First-principles data

## Nb₃WO₈ [Cmmm, no. 65]
PET-OMat-S (machine-learned potential) results
remark: without LO-TO splitting
maximum zone-center phonon frequency (no LO-TO splitting): 689 1/cm

## ZrTiSi₂ [Cmmm, no. 65]
BLYP results
remark: doubtful: it relaxed to a cell whose proportions differ from the given one's by over 8%
V/N: 18 Å^3/atom

## ZrTiCo₂Bi₂ [P-4m2, no. 115], on the lattice of ZrTiCo2Sb2
BLYP results
remark: doubtful
direction-averaged optical dielectric constant: 21.94
isotropically averaged refractive index n(λ → ∞): 4.684

## Nd₂ZnO₄ [I4/mmm, no. 139]
GGA-PBEsol results
V/N: 13 Å^3/atom

## GeSi₄C₅ [P3m1, no. 156]
PET-OMat-S (machine-learned potential) results
elastic stiffness c44: 148.2 GPa

## Zn2Hg2SeTe3 [Cm]
GGA-PBE results
ρ: 6.531 g/cm^3
mean nearest-neighbour (NN) spacing: 2.675 angstrom
cell length a: 16.63 angstrom
unit-cell parameter b: 4.454 angstrom
c-axis length: 7.693 angstrom
β (conventional cell): 117.5 deg

## cubic BaZrO₃, -0.5% uniaxial strain along [111]
PW91 results
calculated band gap: 3.1 eV
observed: unstrained BaZrO3 (cubic perovskite, Pm-3m): band gap = 5.3 eV

## In₅PAs₂Sb₂ [R3m, no. 160]
GGA-PBEsol results
ρ: 5.504 g/cm^3
mean nearest-neighbour (NN) spacing: 2.649 angstrom
cell length a: 4.396 angstrom
c-axis length: 53.99 angstrom
average In-site bond length (4 nearest neighbors): 2.697 angstrom

## LaAg2 [P6/mmm], on the lattice of LaCu2
GGA-PBE results
DOS within ~0.2 eV of E_F: 0.587 states/eV per atom
mean Fermi velocity ⟨v_F⟩: 5.532 10⁵ m/s

## InGaO₃ [R3, no. 146]
GGA-PBEsol results
enthalpy of formation: -1.7 eV/atom

## Ca₂Fe₂PbO₇ [Cmc2₁, no. 36]
PBE+U results
highest spin magnetic moment among all atomic sites: 4.210 μ_B

## Al₄TeSe₂S [P3m1, no. 156]
PBE+D3(BJ) results
effective mass of electrons: 0.45 mₑ

## Sr₂RuNbO₆ [P4/mmm, no. 123], -2% uniaxial strain along [110]
PW91 results
remark: doubtful
DOS spin polarization near E_F: -45.23 %

## SbNbO4 [Pmn21]
GGA-PBE results
ρ: 3.972 g/cm^3
mean nearest-neighbour (NN) spacing: 1.920 angstrom
cell length a: 3.969 angstrom
unit-cell parameter b: 6.377 angstrom
c-axis length: 9.208 angstrom
average Sb-site bond length (5 nearest neighbors): 2.263 angstrom
observed: SbNbO4 (stibiocolumbite, Pna21): density = 5.68 g/cm³ (calculated from unit cell, X-ray)

## Pb₂BiNbO₆ [Amm2, no. 38]
mBJ results
effective mass of electrons: 0.76 mₑ

## HfTe₂ [Pa-3, no. 205]
r²SCAN+rVV10 results
relative energy (octahedral 1T polymorph taken as zero): 304.5 meV atom⁻¹

## cubic SrTiO₃ [Pm-3m, no. 221], +3% biaxial strain in the (001) plane
GGA-PBE results
calculated band gap: 1.7 eV
observed: unstrained SrTiO3 (Pm-3m): band gap = 3.2 eV (bulk)

## CrAsO₄ [I-4, no. 82]
CHGNet 0.3.0 (machine-learned potential) results
remark: without LO-TO splitting
maximum zone-center phonon frequency (no LO-TO splitting): 782 1/cm

## fluorite-type SnO₂, on the lattice of ZrO2
GGA-PBEsol results
G_Hill: 66.45 GPa
Hill Young's modulus E_H: 181.2 GPa
elastic stiffness c11: 525.8 GPa
elastic stiffness c12: 68.30 GPa
elastic stiffness c44: 19.00 GPa
observed: unstrained SnO2 (P42/mnm): shear modulus = 101.7 GPa, Young's modulus = 263 GPa (298 K)

## Sr2TiOsS6 [I4/m]
MACE-MPA-0 (machine-learned potential) results
enthalpy of formation: -1.1 eV/atom

## Ba2ZrPbO6 [P4/mmm], +1% uniaxial strain along [001]
SevenNet-0 (machine-learned potential) results
V/N: 16 Å^3/atom

## Ge2BiSb3Te8 [Cm], at 3 GPa
GGA-PBEsol results
V/N: 28 Å^3/atom

## Co2TiRuSi8 [Pmm2]
MACE-MPA-0 (machine-learned potential) results
bulk modulus B_0: 153 GPa

## Rb₂Cu₃S₄ [Fmmm, no. 69]
AM05 results
DOS within ~0.2 eV of E_F: 0.873 states/eV per atom